First-principles data

r2SCAN+D4 run on HfCu2I6 (120) (space group P1, #1) finished: surface energy γ = 0.20 J/m^2
r2SCAN+rVV10 run on Nd2Se2S (space group Pnma, #62) (remark: 4f moments left out) finished: net magnetization = 0.00 μ_B/atom
r2SCAN run on Sn6As4OS (space group P1, #1) finished: formation energy per atom = -0.23 eV/atom
the study of a defect (r2SCAN, against HSE06's band edges) run on TlAlAs2S5 (space group P1), Ge on As's site finished: dopant formation energy ΔEf at EF = E_VBM + Eg/2 = 0.97 eV
r2SCAN+U run on Ni5Li4O12 (space group C2/c, #15) finished: shear modulus of elasticity = 68 GPa, elastic modulus (E) = 175 GPa
r2SCAN+rVV10 run on IrGd2Te (space group P21/m, #11) (remark: the magnetic order is undecided) finished: net magnetization = 0.00 μ_B/atom
r2SCAN run on Ni4GeAs (space group Pnma) finished: shear modulus of elasticity = 38 GPa, elastic modulus (E) = 106 GPa
BEEF-vdW run on NbScF7 (space group P42nm, #102) (remark: the magnetic order is undecided) finished: maximum on-site magnetic moment = 0.49 μB, saturation magnetisation μ_0M_s = 0.00 T, FM stabilisation energy against the most favourable competing order = 0.0 meV per magnetic atom